rev-vdW-DF2 run on amorphous InGaZnO4 with 6.9 OH per nm², band of the O-H stretch of hydrogen-bonded OH bonded to two Zn (one mode per cell) at the reacting site after the step O-H* + WF6 → O-WF5* + HF, 1.2 nm² cell (remark: not checked against measurements; one small patch, and a learned potential made the glass; the product may have lower forms) finished: integrated IR absorption intensity per cell, polarised along the surface normal = 66 km/mol
rev-vdW-DF2 run on β-Si₃N₄(0001) (NH₂: 6.0 nm⁻², NH: 6.0 nm⁻²), band of the N-H stretch of weakly hydrogen-bonded NH bonded to Hf and Si (one mode per cell) at the reacting site before the step N-Hf(NH2)(NEtMe)2* + NH3 → N-Hf(NH2)2(NEtMe)* + HNEtMe (earlier: Hf(NEtMe)4 binds at N-H and loses NEtMe as HNEtMe, then NH3 replaces the grafted group's NEtMe with NH2, releasing HNEtMe), lateral cell size 1.5 nm² (remark: not checked against measurements) finished: integrated IR absorption intensity per cell, polarised along the surface normal = 3.3 km/mol